Calculated properties

Formula, Symmetry, System, Functional, Remark, Result
reaction Pt(cyclo[CCHCHCHCH])(CH3)3* → Pt(CH3)3* + cyclo[CCHCHCHCH]* on Si-terminated PtSi(011) (axes b < a < c), -, -, harmonic transition-state theory on RPBE//rev-vdW-DF2, -, "log10 of the forward rate constant in s⁻¹ (200 °C) 6.0; log10 of the forward rate constant in s⁻¹ (300 °C) 7.4; log10 of the forward rate constant in s⁻¹ (400 °C) 8.3; log10 of the backward rate constant in s⁻¹ (300 °C, per site at unit coverages) -1.6"
gaseous SiMeEt⁻, -, "doublet, anion of: ethyl(methyl)silicon", ωB97X-D3(BJ), -, Si-C distance (center to ligand) 1.960 Å; C-Si-C angle 95 degrees
clean Ru(0001), -, "N atom (in NH2; bonded to 2 H, and to 2 Ru of the surface) of the adsorbed product of the step NH3 → NH2* + H* (NH3 dissociates at a bond to H), adsorbed at a surface density of 0.99 × 10¹⁴ per cm²", r2SCAN ΔSCF on r2SCAN+rVV10 geometries, the product may have lower forms, "core-level N 1s binding energy (from the Fermi level, calibrated to one measured line) 398.01 eV"
Al(C2H5)3* → Al(C2H5)2* + C2H5* on Al-terminated RuAl(100), -, -, harmonic transition-state theory on rev-vdW-DF2, this method missed its lab check on barriers, "log10 of the forward rate constant in s⁻¹ (200 °C) 5.4; log10 of the forward rate constant in s⁻¹ (300 °C) 6.8; log10 of the forward rate constant in s⁻¹ (400 °C) 7.8; log10 of the backward rate constant in s⁻¹ (300 °C, per site at unit coverages) 8.1; log10 of the reaction probability per collision from the gas (300 °C) 0.0"
BaAl2Si2, #139, r2SCAN-optimized geometry, PBEsol + Boltzmann transport with a constant relaxation time, the same calculation in r2SCAN missed its lab check on Hall coefficients for a constant mean free path; a component's sign depends on the scattering that is assumed, ordinary weak-field Hall coefficient at 295 K (negative if electron-like) (field along a) 0.559 ×10⁻¹⁰ m³/C; ordinary weak-field Hall coefficient at 295 K (negative if electron-like) (field along c) 2.40 ×10⁻¹⁰ m³/C; ordinary weak-field Hall coefficient at 295 K (negative if electron-like) (averaged over directions) 1.17 ×10⁻¹⁰ m³/C
Al_Ga defect in a free-standing GaS monolayer, -, -, rev-vdW-DF2, not checked against measurements, formation energy when neutral (from fcc Al and solid Ga) -0.64 eV
MoF2⁺ + S + 2e⁻ channel in electron ionization of gaseous MoSF2, -, -, r2SCAN-D4//ωB97X-D3(BJ), not checked against measurements, thermochemical threshold energy at 0 K 13.74 eV
glassy AlOF, -, "reaction Al* + 3 F* + Si(CH3)3(OCH3)(g) → Al vacancy + AlF2(OCH3)(g) + SiF(CH3)3(g) at a top Al atom (originally bonded to 4 F and 2 O), rebuilt surface structure, A_cell = 1.39 nm²", rev-vdW-DF2//r2SCAN+rVV10, r2SCAN+rVV10 missed its lab check on which materials etch; one site of one small amorphous model, overall reaction energy per atom removed 4.63 eV
clean TiN(100) surface, -, "C atom (bonded to H, C and N; 4.3 Å above the adsorbate-free surface's top heavy atom) of intact adsorbed imidazole, adsorbed at a surface density of 0.86 × 10¹⁴ per cm²", r2SCAN+rVV10, -, bond length C-H 1.08 Å; bond length C-C 1.37 Å; bond length C-N 1.37 Å
Ga2O3 in the amorphous phase, -, "Ga atom (neighbours O at 1.81, 1.86, 1.93 and 1.98 Å; nearest metal Ga at 2.94 Å; 4.92 Å from the defect) at an O vacancy (charge +1; the missing O was bonded to 3 Ga; nearest metals Ga at 1.8 Å, Ga at 1.8 Å, Ga at 1.9 Å, Ga at 3.4 Å and Ga at 3.5 Å)", r2SCAN meta-GGA, a learned potential made the glass; this form is never the stable one in HSE06, net s spin on the atom (in its PAW sphere) 0.002 electrons; net p spin on the atom (in its PAW sphere) 0.002 electrons; net d spin on the atom (in its PAW sphere) 0.001 electrons
amorphous 5:1:6 indium-gallium-zinc oxide, -, "O atom (bonded to 2 In and 2 Zn; 3.77 Å from the defect) at interstitial H (charge -1; as a hydroxyl; nearest metals In at 2.5 Å, In at 2.6 Å, Zn at 2.6 Å, Zn at 2.7 Å and In at 2.9 Å)", HSE06 on r2SCAN geometries, "such values missed their lab check; a learned potential made the glass; it may ionize in a larger cell; metals trap two of the electrons, and in HSE06 such forms are almost never as stable as charge +1; includes a lasting rearrangement of the glass", quadrupole coupling C_Q of ¹⁷O 3.33 MHz
titanium monosilicide, #62, "hydrogen hopping between interstitial positions, over-barrier hopping only, direction not stated", r2SCAN + harmonic transition-state theory, not checked against measurements, ratio of deuterium's diffusivity to hydrogen's (100 °C) 1.07; ratio of deuterium's diffusivity to hydrogen's (400 °C) 0.87; ratio of deuterium's diffusivity to hydrogen's (800 °C) 0.78
free-standing hexagonal BN monolayer with one N atom replaced by Si, -, -, HSE06 hybrid DFT, "depends on the cell's size; a lower bound, as the guest's own compounds aren't counted; not checked against measurements", "formation energy when neutral (B-rich, with Si from diamond-structure Si) 5.06 eV; formation energy when neutral (N-rich, with Si from diamond-structure Si) 7.73 eV"
solid Ga2(mmp)2(Me)4, -, "molecular crystal, sp. gr. P21/c, Z(primitive) = 2, assumed isotypic with the In analogue", r2SCAN+rVV10//rev-vdW-DF2, the same calculation in rev-vdW-DF2 missed its lab check on differences between like compounds; melting and decomposition are ignored, log10 of the vapor pressure in Pa (25 °C) -3.3; log10 of the vapor pressure in Pa (50 °C) -1.6; log10 of the vapor pressure in Pa (100 °C) 0.9; log10 of the vapor pressure in Pa (150 °C) 2.9; sublimation temperature at a vapor pressure of 1 Torr 402 K
a-InGaZnO4 (cooling rate 270 K/ps), -, "O atom (bonded to 3 In and 1 Zn; 3.06 Å from the defect) at an O vacancy (charge 0; the missing O was bonded to 1 In, 1 Ga and 1 Zn; nearest metals Zn at 1.3 Å, Ga at 2.0 Å, In at 2.4 Å, Ga at 3.2 Å and Ga at 3.5 Å)", r2SCAN meta-GGA, not checked against measurements; a learned potential made the glass; with the core hole its sign may differ, initial-state O 1s binding-energy shift (relative to its element's mean in the defect-free film) -0.27 eV; initial-state O 1s binding-energy shift (relative to the same atom without the defect) -0.06 eV
amorphous 1:3:6 indium-gallium-zinc oxide, -, "O atom (bonded to 1 Ga and 2 Zn; 3.25 Å from the defect) at an O vacancy (charge 0; the missing O was bonded to 1 In and 2 Zn; nearest metals Zn at 1.6 Å, Zn at 1.7 Å, In at 1.9 Å, Zn at 3.0 Å and Zn at 3.0 Å)", LAK on r2SCAN geometries, such values missed their lab check; a learned potential made the glass, quadrupole coupling C_Q of ¹⁷O 5.63 MHz
[Bi(NO3)(H2O)7]2+ in water, -, "square antiprismatic, singlet, ligand bound by 1 O; ligand, in any protonation state: nitrate", ωB97M-V/SMD//B3LYP-D4 with no outer waters, -, Wiberg bond order from Bi to the ligand's O 0.20; lowest Wiberg bond order from Bi to water 0.23; highest Wiberg bond order from Bi to water 0.25
gas-phase reaction PEt3 + HF → PEt2F + C2H6, -, -, transition-state theory on ωB97M-V//PBE0-D3(BJ), not checked against measurements; the barrier from the reactants' complex may be much higher, log10 of the rate per molecule in s⁻¹ under 100 Pa of the co-reactant (200 °C) -23.7; log10 of the rate per molecule in s⁻¹ under 100 Pa of the co-reactant (300 °C) -19.0; log10 of the rate per molecule in s⁻¹ under 100 Pa of the co-reactant (400 °C) -15.7
the reaction H2O* → OH* + H* on Al/Ni-terminated NiAl(110) precovered with 10.7 O per nm², -, 0.94 nm² cell, harmonic transition-state theory on optB88-vdW//rev-vdW-DF2, "the same calculation in rev-vdW-DF2 missed its lab check on clean surfaces' barriers; the barrier may be too high, as the path starts above the reactants' lowest state; the surface itself rearranges; any barrier to entering the layer is left out", "log10 of the reaction probability per collision from the gas (300 °C, if the layer doesn't block it) -1.3"
"w-AlN(0001) capacitor (Al(111) electrodes, shorted, V = 0)", -, "8 cation layers thick, fcc Al strained to match the film, abrupt interfaces, single domain, layers numbered along the polarization direction", r2SCAN+rVV10, not checked against measurements; an electrode reconstructed, density of states at the Fermi level in cation plane 1 0.0036 per eV per cation; density of states at the Fermi level in cation plane 2 0.00034 per eV per cation; density of states at the Fermi level in cation plane 3 3.4e-05 per eV per cation; density of states at the Fermi level in cation plane 4 5.9e-06 per eV per cation; density of states at the Fermi level in cation plane 5 3.9e-05 per eV per cation; density of states at the Fermi level in cation plane 6 0.00034 per eV per cation
otherwise H-covered Si(110), -, "band of the umbrella of SiH3 bonded to Ge (one mode per cell) at the reacting site after the step SiH4(g) → SiH3* + H* (at two bonded surface atoms (bare Ge and bare Ge)), 1.3 nm² cell", rev-vdW-DF2, the product may have lower forms, harmonic wavenumber 831 cm-1
clean Cu(111), -, "reaction FC6H4NH2 → C6H5FN* + H* (by C-H scission), lateral cell area 0.88 nm², under 10 Pa of gas", transition-state theory on r2SCAN+rVV10, this method missed its lab check on sticking probabilities, log10 of the prefactor of the reaction from the adsorbed state in s⁻¹ (250 °C) 12.8; log10 of the rate constant of the reaction from the adsorbed state in s⁻¹ (250 °C) 0.5
gas-phase DEA channel Pd(O2CH)2 + e⁻ → Pd(O2CH) + O2CH⁻, -, -, B2GP-PLYP-D3(BJ)//ωB97X-D3(BJ), not checked against measurements, thermochemical threshold energy at 0 K -0.14 eV
gallium(III) nitride, -, rhodium replacing gallium, HSE06 hybrid DFT, -, highest stable charge 2 e; lowest stable charge -1 e
Si dangling bond back-bonded to three N atoms near the interface of Si3N4 on the polar faces of Al0.25Ga0.75N, -, "1.0 Å into the amorphous Si3N4 from interface 2, the N face, (000-1), of Al0.25Ga0.75N against Si3N4, total charge 0, reaction: among the atoms of Si• + HCl, a step that breaks N-Si and Si-H and forms N-H and Si-Cl", r2SCAN+rVV10, one path at one site in one model; not checked against measurements, energy of the initial state relative to the neutral dangling bond alone and HCl in the gas -0.37 eV; reaction energy from separated reactants to separated products 0.49 eV
tetragonal perovskite BTO, -, "arsenic replacing oxygen, substitutional site 1b, coordination number 2 with Ti ligands, mean bond length at the site 2.05 Å", G0W0@r2SCAN + r2SCAN relaxation energies, the perfect host is probably unstable at 0 K; a charge may not be stable; the host's gap is unsure; not converged with the cell's size; not checked against measurements, transition level above valence band (0/-1) 2.23 eV
bare Mo(110), -, "Br atom (bonded to Hf, and to 3 Mo of the surface; one of 2 alike) of intact adsorbed HfBr4, coverage 0.89 per nm²", r2SCAN+rVV10, "partly dissociated, with a bond stretched by over 18%", bond length Br-Hf 2.97 Å; shortest bond length Br-Mo (to the surface) 2.69 Å; longest bond length Br-Mo (to the surface) 2.92 Å; height above the adsorbate-free surface's top heavy atom 2.2 Å
Al3Ti, I4/mmm, "free-standing 0.23 nm thick (112) film, D022 structure, 1 atomic layer", PBEsol on rescaled r2SCAN geometries, this method missed its lab check on elements' work functions, work function 4.23 eV
methyl-terminated OSG (SiCOH) with Me/Si = 1.0 (Si22C22O33H66 cell), -, "reaction Si-CH3 + HCl → Si-Cl + CH4 of one molecule with one Si-CH3 bond, attack on Si bonded to 2 O and 2 C, cleaving one 1.85 Å bond to C that carries 3 H and 1 Si, at 111°, 111° and 113° to that bond, site chosen for low TS energy", transition-state theory on r2SCAN+rVV10, not checked against measurements; the glass is a bond-switching model; no tunnelling or back reaction, "log10 of the prefactor in s⁻¹ (including the zero-point term, 25 °C) 12.3; log10 of the rate constant in s⁻¹ (once the molecule is beside the bond, 400 °C) 1.2; log10 of the rate per bond in s⁻¹ (in equilibrium with the gas at 1 bar, 400 °C) -3.6; log10 of the prefactor in s⁻¹ (including the zero-point term, 400 °C) 12.4; log10 of the rate constant in s⁻¹ (once the molecule is beside the bond, 900 °C) 6.0; log10 of the rate per bond in s⁻¹ (in equilibrium with the gas at 1 bar, 900 °C) 0.4"
Hf0.5Zr0.5O2 (polar orthorhombic Pca2₁) doped with Fe on 12.5% of the cation sublattice and charge-balanced by vacancies on 3.12% of O sites, -, "zero pressure, one Hf14Zr14Fe4O62 SQS", HSE06 hybrid DFT, -, mean static permittivity (at fixed strain) 24.4; static permittivity along the long axis a (at fixed strain) 20.2; static permittivity along b (at fixed strain) 24.6; static permittivity along the polar axis c (at fixed strain) 28.5
am-SiO2 with a surface OH concentration of 4.1 per nm², -, "N atom (in a molecule with no bond to the surface; bonded to 2 C and Si; accepting an H bond from O) of intact adsorbed SiMe3(NEt2), adsorbed at a surface density of 0.69 × 10¹⁴ per cm²", HSE06 ΔSCF on r2SCAN+rVV10 geometries, "not checked against measurements; one small patch, and a learned potential made the glass; the surface is metastable, as it has a lower form; at best metastable, as a reacted form is lower", core-level N 1s binding-energy shift (relative to N bonded to 2 C and Si in gaseous SiMe3(NEt2)) 0.91 eV
appearance of Br⁺ from gaseous ZnHBr under electron impact (co-products: ZnH + 2 e⁻), -, -, B2GP-PLYP-D3(BJ)//ωB97X-D3(BJ), not checked against measurements, thermochemical threshold energy at 0 K 15.70 eV